{"formula": "La0.5Bi0.5LuO3/PbHfO3 on PbHfO3(001)", "xc": "a dielectric-dependent hybrid + spin-orbit coupling", "remark": "this method failed a lab check: barrier for electrons", "conduction-band offset (PbHfO3 minus La0.5Bi0.5LuO3) [eV]": -0.590}
{"formula": "GaP on Si(001) with Mg incorporated on Si sites at the interface", "case": "2D concentration of 1.69×10¹⁴ atoms per cm²", "xc": "r2SCAN meta-GGA", "ΔE vs. main interface site (Si site, Si interior) [eV]": 1.33, "ΔE (substituting for Si in Si atomic layer 7, with respect to the main interfacial site) [eV]": 1.34, "energy at the substitutional site in the third Si atomic layer relative to the main interface site [eV]": 1.38, "substitutional impurity energy in the first atomic plane of silicon, referenced to the principal interfacial site [eV]": 0.00}
{"formula": "Fd-3m LaNi2(111) on P63/mmc Ti2GaC(0001)", "xc": "r²SCAN+rVV10", "interface separation energy [J m-2]": 2.96, "minimum interfacial distance [Å]": 2.43, "CPD [eV]": -1.25}
{"formula": "cubic Fe(100)/orthorhombic CoAsS(010) junction", "xc": "r²SCAN+rVV10", "minimum interfacial distance [Å]": 2.27, "interface dipole Δ [eV]": -1.09}
{"formula": "monoclinic MoO2(10-1)/orthorhombic RuAs2(010) junction", "xc": "r²SCAN+rVV10", "remark": "this method failed a lab check: work of separation", "interface separation energy [J m-2]": 0.82}
{"formula": "Y3Si5–Si(110) interface, with S segregated at the interface", "xc": "r2SCAN meta-GGA", "specific interfacial energy [J m-2]": 0.49}
{"formula": "GaSb/AlxGa1−xSb (x = 0.375) heterojunction, pseudomorphic on GaSb(110)", "xc": "HSE06 + spin-orbit coupling", "conduction-band offset (Al0.375Ga0.625Sb minus GaSb) [eV]": 0.300, "valence-band offset (GaSb minus Al0.375Ga0.625Sb) [eV]": 0.155, "computed band gap of GaSb [eV]": 0.593, "computed band gap of Al0.375Ga0.625Sb [eV]": 1.047}
{"formula": "tetragonal Ca4As2O(001)/tetragonal PdS(001) interface", "xc": "r²SCAN+rVV10 with HSE06 band edges", "valence-band offset (Ca4As2O minus PdS) [eV]": 0.95, "conduction-band offset (Ca4As2O minus PdS) [eV]": 1.93}